Computed values

We ran DFT (r2SCAN) on Br in bcc Mo at the Σ = 3 symmetric tilt boundary, GB plane (111), rotation axis [1-10] (Mo substitutional site, 0.8 Å off the boundary plane, 1 solute/0.69 nm²) (remark: this method missed its lab check; the solute relaxes over 1 Å off that site) and found that its solute binding energy relative to a substitutional site in bulk Mo, negative if bound is -1.45 eV.